Crystal; Symmetry; Functional; Remark; Formation enthalpy [eV per atom]
AlGa3N3Sb; Cm, #8; BEEF-vdW; -; -0.14
Ag2SrTe2; I4/mmm, #139; revTPSS; doubtful: it includes the strain energy of another functional's geometry; -0.68
Cu4MgPt; F-43m, #216; MS1; -; -0.21
As2Ge2NbTi; P4mm, #99; SevenNet-0 (machine-learned potential); -; -0.55
FrKI2; R-3m; vdW-DF-cx; -; -1.74
Hg3S3SeZn; R3m, #160; GAM; -; -0.12
Co2GaLa; R-3m, #166; TPSS; doubtful: it includes the strain energy of another functional's geometry; -0.22
CdCu2HfS2Se2; Fmm2, #42; DFT (LDA); doubtful: it includes the strain energy of another functional's geometry; -0.67
C2NbW2Zr; Pm, #6; DFT-HSE06; doubtful: it includes the strain energy of another functional's geometry; -0.40
Cd3Mg2S3Te2; R3m, #160; DFT-HSE06; -; -0.90
Pt2SSe; P-4m2, #115; TM; -; -0.24
SrZn2GaSi; I4mm; MACE-MPA-0 (machine-learned potential); -; -0.36
Zn2Sn2Sb3P; C2; DFT (LDA); -; -0.05
GeLaRhY; Amm2, #38; optB86b-vdW; -; -0.84
Al2InNi3; P4/mmm, #123; PET-OMat-S (machine-learned potential); -; -0.46
La2Rh3Au; R-3m; mBEEF; -; -0.78
AlGa4N6Y; P3m1, #156; r2SCAN+D3(BJ); -; -0.91
AuO2Sc; R-3m, #166; vdW-DF2; -; -2.56
Na2CdS2; P3m1; SOGGA; -; -0.83
W2TaVC2; Cm; DFT-HSE06; -; -0.26
CsLi2RbSe2; P4mm, #99; r2SCAN+D3(BJ)-ATM; -; -1.41
CdTi2; I4/mmm, #139; MS0; -; -0.11
As2AuIn; P2/m, #10; DFT-PBEsol; -; -0.06
FrCsTiCl6; F-43m; PET-MAD-S 1.6+D3(BJ) (machine-learned potential); -; -2.24
Hg2S5SeZn4; R3m, #160; PET-OMat-S (machine-learned potential); -; -0.55
Mg5Pt3; Cmmm; r2SCAN+SOC; doubtful: it includes the strain energy of another functional's geometry; -0.68
IrLaPdTi2; I4mm, #107; DFT-HSE06; -; -0.73
Mg2GaGe; Amm2; DFT-PBEsol; -; -0.18
Ca2Pd2Mg; Immm; DFT-HSE06; -; -0.74
IrNb2V; Ama2, #40; DFT-r2SCAN; -; -0.46
GeInSb; R-3m, #166; DFT (LDA); -; 0.07
FeRh4; I4/m, #87; DFT (LDA); "not the ground state; doubtful: it includes the strain energy of another functional's geometry"; 0.04